Relaxed structures from a DFT study of the reaction SiHCl3* → SiHCl2* + Cl* on Si-terminated CoSi2(111) precovered with 9.0 Cl per nm²

They can include metastable forms and reference structures, such as a clean host or a free molecule. Learned potentials proposed many of the starting structures, and made any amorphous part.

A slab (Cl10Co36Si72), relaxed in rev-vdW-DF2 with the first 54 atoms held:
118
Lattice="11.3475 0 0 -5.6737 9.8272 0 0 0 30" pbc="T T F"
Si 0 2.184 6
Si 3.783 2.184 6
Si 7.565 2.184 6
Si -1.891 5.46 6
Si 1.891 5.46 6
Si 5.674 5.46 6
Si -3.782 8.735 6
Si 0 8.735 6
Si 3.783 8.735 6
Co 1.891 1.092 6.772
Co 5.674 1.092 6.772
Co 9.456 1.092 6.772
Co 0 4.368 6.772
Co 3.783 4.368 6.772
Co 7.565 4.368 6.772
Co -1.891 7.643 6.772
Co 1.891 7.643 6.772
Co 5.674 7.643 6.772
Si 0 0 7.544
Si 3.783 0 7.544
Si 7.565 0 7.544
Si -1.891 3.276 7.544
Si 1.891 3.276 7.544
Si 5.674 3.276 7.544
Si -3.783 6.552 7.544
Si 0 6.552 7.544
Si 3.783 6.552 7.544
Si 1.891 1.092 9.088
Si 5.674 1.092 9.088
Si 9.456 1.092 9.088
Si 0 4.368 9.088
Si 3.783 4.368 9.088
Si 7.565 4.368 9.088
Si -1.891 7.643 9.088
Si 1.891 7.643 9.088
Si 5.674 7.643 9.088
Co 0 0 9.861
Co 3.783 0 9.861
Co 7.565 0 9.861
Co -1.891 3.276 9.861
Co 1.891 3.276 9.861
Co 5.674 3.276 9.861
Co -3.783 6.552 9.861
Co 0 6.552 9.861
Co 3.783 6.552 9.861
Si 0 2.184 10.633
Si 3.783 2.184 10.633
Si 7.565 2.184 10.633
Si -1.891 5.46 10.633
Si 1.891 5.46 10.633
Si 5.674 5.46 10.633
Si -3.782 8.735 10.633
Si 0 8.735 10.633
Si 3.783 8.735 10.633
Si 7.573 0.001 12.171
Si -1.886 3.271 12.174
Si 1.913 3.265 12.16
Si 5.701 3.275 12.176
Si -3.766 6.524 12.174
Si 0.008 6.527 12.172
Si 3.813 6.543 12.172
Si -5.662 9.819 12.161
Si -1.878 9.81 12.161
Co 0.022 2.196 12.94
Co 3.81 2.156 12.942
Co -3.793 8.719 12.94
Co 7.558 2.185 12.994
Co -1.878 5.426 12.995
Co 1.897 5.443 12.976
Co 5.704 5.465 12.999
Co 0.011 8.737 12.979
Co 3.804 8.723 12.984
Si 1.9 1.084 13.618
Si 9.477 1.096 13.578
Si 3.792 4.345 13.58
Si -1.896 7.64 13.583
Si 1.899 7.635 13.592
Si 5.67 1.073 13.753
Si 0.028 4.357 13.752
Si 7.574 4.362 13.785
Si 5.678 7.655 13.759
Si 0.017 2.175 15.238
Si 3.785 2.178 15.239
Si -3.767 8.733 15.237
Si 7.476 2.177 15.286
Si -1.832 5.37 15.285
Si 1.876 5.428 15.319
Si 5.732 5.544 15.289
Si 3.833 8.723 15.328
Si -0.001 8.766 15.321
Co 9.404 1.11 15.81
Co 3.841 4.408 15.813
Co -1.867 7.573 15.815
Co 1.901 7.64 15.816
Co 1.899 1.085 15.873
Co 5.618 1.07 16.11
Co 0.057 4.32 16.109
Co 5.702 7.704 16.116
Co 7.573 4.364 16.169
Si 9.44 3.174 16.591
Si 5.605 3.343 16.594
Si -3.677 6.58 16.599
Si -0.059 0.128 16.698
Si 2.038 3.265 16.695
Si 0.029 6.589 16.676
Si 3.743 6.55 16.676
Si -1.965 9.708 16.693
Si 1.918 9.789 16.673
Cl 5.473 2.051 18.273
Cl -0.73 3.709 18.272
Cl 6.618 7.341 18.279
Cl 7.56 4.37 18.46
Cl 3.534 6.425 18.742
Cl 0.037 6.83 18.742
Cl 2.131 9.668 18.739
Cl -0.111 0.444 18.759
Cl 2.335 3.147 18.757
Cl -2.209 9.5 18.755
